Formula & Symmetry & Case & Method & Remark & Result \\
\hline
rutile TiO$_2$ with 1 Ti replaced by Be and 1 oxygen vacancy in a supercell of 12 formula units & - & most stable ordering identified (P1), optimized at zero stress, undistorted rutile axes labeled so that a ≤ b & r2SCAN+rVV10 & not checked against measurements & a-axis length 4.601 Å; lattice parameter b 4.606 Å; unit-cell edge length c 2.936 Å; cell volume per formula unit 31.10 Å3; maximum deviation of the cell angles from 90° 0.9 degrees \\
intermetallic Mg$_5$Tl$_2$ & Ibam, no. 72 & r2SCAN-relaxed structure, c < a < b & r2SCAN & - & mean Fermi velocity v$_F$ 8.83 ×10⁵ m/s \\
gas-phase reaction Mo(N(CH3)2)4 + SiH3OH → Mo(N(CH3)2)3(OSiH3) + HN(CH3)2 & - & second reactant: a molecular model of a lone silanol, in its smallest model; surface modeled: silica & r2SCAN-D4//ωB97X-D3(BJ) & not checked against measurements & activation enthalpy at 298 K relative to the separated reactants on the singlet surface -21.8 kJ mol⁻¹ \\
MgO & Fm-3m & interstitial H next to interstitial H, charge +1, spin 1/2, about D2h symmetry & DD-PBE0 on HSE06 geometries & this charge is never the stable one & spin population summed over all H atoms 0.40 electrons; spin population summed over all Mg atoms 0.06 electrons; spin population summed over all O atoms 0.54 electrons \\
initially bare AlN(10-10), after replacing 3.2 N per nm² by 3 Cl each & - & reaction N(surface) + 3/2 Cl2(g) → 3 Cl(surface) + 1/2 N2(g), cell area 0.93 nm² & HSE06//r2SCAN+rVV10 & not checked against measurements & mean energy of reaction for building up this coverage from zero -5.59 eV \\
a shorted capacitor of polar (Pca21) Hf0.5Zr0.5O2 (001) between W(110) electrodes & - & 8 cation planes thick, ordered alloy, bcc W strained to fit the film, abrupt single-domain model, polarization counted from cubic fluorite, with 1 O removed for each outermost cation at its top interface, polarized away from the top interface & r2SCAN+rVV10 & not checked against measurements & E$_⊥$ in the film (normal to the film plane, negative if opposing P) 2.3 MV/cm \\
sapphire (Al$_2$O$_3$) & - & vacant aluminum site neighboring fluorine on the oxygen site, charge 0, spin 1, about C1 symmetry, nucleus: Al with 6 O at 1.82 to 1.98 Å, 1.93 Å from the atom with the most spin & r2SCAN on HSE06 geometries & - & ²⁷Al quadrupolar coupling constant 3.12 MHz; spin-up minus spin-down electron count in the atom's Voronoi cell -0.005 electrons \\
zinc oxide ZnO & - & vacant zinc site neighboring lithium on the zinc site, charge -2, spin 1/2, about C1 symmetry, nucleus: Zn with 4 O at 1.93 to 1.99 Å, 3.48 Å from the atom with the most spin & DD-PBE0 on HSE06 geometries & the isotropic part lacks core polarization & ⁶⁷Zn Fermi contact parameter a -1.41 MHz; ⁶⁷Zn anisotropic hyperfine constant b (A∥ = a + 2b) 0.09 MHz \\
cyclo[C(CH2CH3)CH2CH2CH2CH2CH2] adsorbed on Mo(110) & - & - & RPBE//rev-vdW-DF2 & the same calculation in rev-vdW-DF2 missed its lab check & formation energy (reference species: CH$_4$(g), H$_2$(g)) 7.69 eV \\
Pca2₁ HfO$_2$ & - & (001) orientation, 0% biaxial strain, uniform P reversal, +P → tetragonal → -P & r2SCAN & the same calculation in r2SCAN+rVV10 missed its lab check; real films switch at far lower fields & homogeneous-switching coercive field from the path's steepest slope, forward 18.8 MV/cm; ideal coercive field from the steepest point of the switching energy profile, backward 18.7 MV/cm \\
freestanding (100)-oriented ZrO$_2$ thin film 6 cation layers thick, cut from the ferroelectric orthorhombic Pca2_1 phase & - & Sr-doped in the second cation plane, 1 Zr replaced and 1 O removed per 1×2 cell of 51 Å², no adsorbates, polar axis c & r2SCAN on r2SCAN+rVV10 geometries & not checked against measurements; includes a move of the O vacancy to the surface & E$_{sol}$ (from rock-salt SrO, releasing m-ZrO$_2$) 0.698 eV per Sr; Δ(E$_{vac}$,near − E$_{vac}$,far) on doping (faces near to and far from the dopants) -0.20 eV \\
transition state of the gas-phase oxidative addition Rh(C2H4)2(acac) + NH3 → RhH(C2H4)2(acac)(NH2) & - & singlet path; acac: acetylacetonate & ωB97X-D3(BJ) & - & absolute frequency of the imaginary mode 1157 cm^-1; Hirshfeld partial charge summed over the first reactant's atoms 0.12 e \\